Calculated properties

crystal  case  theory  remark  shortest C-Ni contact [Å]  atomic volume of the C solute (Voronoi) [Å^3]
carbon incorporated interstitially at the asymmetric Σ75 (3 -4 0)/(2 -11 10) interface between CsCl-type NiAl grains misoriented by 52.2°  site ranked 3 of 108 from the most stable by a learned potential, 0.81 solute atoms per nm²  r²SCAN  may depend on the cell's size  1.88  8.1